* amorphous SiBCN with 8% H (modelled as Si28B24N54C8H10), reaction B-C + H2O → B-OH + H-C of one molecule with one B-C bond, at one 1.6 Å bond picked as typical, with the attacked B bonded to 2 N and 1 C, and the leaving C to 4 B at angles of 108°, 118° and 119° to the bond: r²SCAN+rVV10 (remark: this method missed its lab check on reaction energies; the glass is a bond-switching model; this glass's gap and easiest reactions may be those of defects) change in Gibbs free energy on reaction at 1 bar per gaseous species and 25 °C 0.97 eV, change in Gibbs free energy on reaction at 1 bar per gaseous species and 400 °C 1.62 eV, change in Gibbs free energy on reaction at 1 bar per gaseous species and 900 °C 2.44 eV
* amorphous SiOCN with 11% H (modelled as Si40O40N18C10H14), reaction Si-N + NH3 → Si-NH2 + H-N of one molecule with one Si-N bond, at one 1.77 Å bond picked as typical, with the attacked Si bonded to 1 O, 2 N and 1 C, and the leaving N to 3 Si at angles of 107° and 122° to the bond: r²SCAN+rVV10 (remark: this method missed its lab check on reaction energies; the glass is a bond-switching model; other bonds change too) change in Gibbs free energy on reaction at 1 bar per gaseous species and 25 °C 2.06 eV, change in Gibbs free energy on reaction at 1 bar per gaseous species and 400 °C 2.75 eV, change in Gibbs free energy on reaction at 1 bar per gaseous species and 900 °C 3.63 eV